DFT results

According to DFT-r2SCAN, orthorhombic ZnSiN2 (+1.8% shear strain between [001] and [100]) has an average distance from each atom to its closest neighbor of 1.812 Å, a shortest N–neighbor distance in the first coordination shell of 1.733 Å and a first-shell N bond distance (max.) of 1.752 Å.

According to DFT-HSE06, SnHgS2 (#156) (+1.5% uniaxial strain along [11-20], other dimensions held) has an average distance from each atom to its closest neighbor of 2.836 Å, a shortest Sn–neighbor distance in the first coordination shell of 2.557 Å and a first-shell Sn bond distance (max.) of 2.577 Å.